Simulation summary

Compound & Symmetry & Case & Functional & Remark & Nearest-neighbour O–Mo distance, charge state -1 [Å] \\
\hline
2H-MoTe2 & P63/mmc & interstitial O & DD-RSH-CAM & this charge state isn't settled & 2.02 \\